Computed values

Ni2AlAs (space group Pmn21), (100) surface, 10.6 Å film; r2SCAN meta-GGA; density of states at the Fermi level 0.454 states/eV per atom
elemental rhodium (space group Fm$\bar{3}$m, cubic); PBEsol+SOC; density of states at the Fermi level 1.276 states/eV per atom; mean Fermi velocity 6.128 10⁵ m/s
WGeSi (space group I4mm, tetragonal), (110) surface, film thickness 7.0 Å; DFT (PBE); density of states at the Fermi level 0.615 states/eV per atom
rock-salt NbC (space group Fm-3m); DFT-LDA; density of states at the Fermi level 0.374 states/eV per atom; mean Fermi velocity 7.958 10⁵ m/s
HfFeSe (space group F-43m), (110) surface, 6.1 Å film; DFT (PBEsol) (remark: doubtful); density of states at the Fermi level 0.370 states/eV per atom
LuZrAu4 (space group C2/m), (100) surface, 4.4 Å film; r2SCAN meta-GGA; density of states at the Fermi level 0.798 states/eV per atom
CoB (space group Pnma), (001) surface, 3.9 Å film; DFT (PBE) (remark: doubtful); density of states at the Fermi level 0.911 states/eV per atom
hafnium(III) nitride (space group P6$_3$/mmc, hexagonal), (11$\bar{2}$0) surface, film thickness 9.4 Å; DFT (PBEsol); density of states at the Fermi level 0.652 states/eV per atom
HfMoP2 (space group Imm2), (010) surface, 5.1 Å film; DFT (PBEsol); density of states at the Fermi level 0.788 states/eV per atom
YCl (space group R-3m), sheet, 3 layers; DFT-LDA; density of states at the Fermi level 1.955 states/eV per atom
AuCuAl4 (space group Cmme), (110) surface, 11.0 Å film; DFT (PBEsol) (remark: doubtful); density of states at the Fermi level 0.294 states/eV per atom
PtCdPb (space group P4/nmm, tetragonal); DFT (PBE) (remark: doubtful: the k-mesh, or the interpolation on it, may be too coarse); density of states at the Fermi level 0.428 states/eV per atom